Computed values

Within rev-vdW-DF2, Ga5InTeSe3S2 [Cm, monoclinic] is found to have a hole mass (harmonic mean over directions) of 0.232 m_e and an energy of mixing from InGa5TeSe5 and InGa5TeS5 in the Cm structure of 0.843 meV/atom.
A neutral Li interstitial in KTaO3 [R-3] (40-atom cell, from the pure elements) was studied in N12, where its defect formation energy equals 0.98 eV.
ordered Cs0.25K0.75NaSe0.5Te0.5 [I4mm, tetragonal] was studied in rev-vdW-DF2 (remark: doubtful: it includes the strain energy of another functional's geometry), where its energy of formation equals -1.07 eV per atom.
Within HSEsol, the (10-10) surface of ScPtNiGa [P63mc] (14.4 Å film) is found to have a work function of 3.97 eV.
The (111) surface of Pd6BBi2 [Fm-3m] (9.6 Å film) was studied in r2SCAN, where its mean distance to the nearest neighbour equals 2.285 Å, its distance between the film's outermost nuclei equals 7.587 Å and its shortest distance between two atoms equals 2.076 Å.
A neutral vacancy on the chromium sublattice (next to 4 Cr and 8 Ni) in Ni5Cr3 [Cmmm, orthorhombic] (32-atom simulation cell) was studied in r2SCAN (remark: doubtful), where its mean outward shift of the defect site's first shell of neighbours equals -0.026 Å and its largest shift of a host atom equals 0.120 Å.
SnAt2 [P6_3mc, hexagonal] was studied in HSE06, where its computed smallest direct gap equals 1.546 eV and its hole mass (harmonic mean over directions) equals 0.467 m_e.
Within HSE06, a two-dimensional structure of CuSn3O4 (remark: doubtful) is found to have a work function of 4.82 eV.
A nitrogen-for-oxygen substitution (3-fold site) in M'-yttrium orthotantalate (6.25% N-doped) was studied in PBEsol, where its net spin moment of the cell equals 0.999 μB and its largest spin moment on one atom equals 0.474 μB.
Al2Zr3O(001) [P4_132, cubic] (d_slab = 3.7 Å) was studied in r²SCAN+rVV10, where its work function equals 3.43 eV.
GaRh2Ta(110) [P4/mmm, tetragonal] (d_slab = 6.1 Å) was studied in r²SCAN+SOC, where its work function equals 4.54 eV.
Within LDA, a gold-for-silver substitution in Al3Ag2Sr [P6/mmm, hexagonal] (1-in-12 replacement) (remark: doubtful: it includes the strain energy of another functional's geometry) is found to have a substitution energy of -0.80 eV.
Within r²SCAN+D4, ytterbium dibromide(001) [Pnnm, orthorhombic] (d_slab = 10.6 Å) (remark: doubtful: it includes the strain energy of another functional's geometry) is found to have a surface energy of 0.50 J/m².
Within evGW@r²SCAN, an oxygen-for-fluorine substitution (site 3 of 5) in HPb2PF10 [P-1, triclinic] (5% O-doped) is found to have a computed gap between filled and empty levels of 5.929 eV.
Within PBEsol, a gold-for-silver substitution (next to 6 Ag, 2 Ba and 4 Zn) in Zn5Ag7Ba [Cm, monoclinic] (1-in-14 replacement) is found to have a lattice constant a of 10.74 Å, a lattice constant b of 9.364 Å, a lattice constant c of 5.173 Å, a mean distance from the doped site to its 12 nearest neighbours of 2.926 Å and a change in volume per atom of -0.064 %.
Within r2SCAN, Cu5Ni(11-20) [P-3m1, trigonal] (d_slab = 3.8 Å) is found to have a mean distance to the nearest neighbour of 2.411 Å, a distance between the film's outermost nuclei of 2.412 Å and a shortest distance between two atoms of 2.238 Å.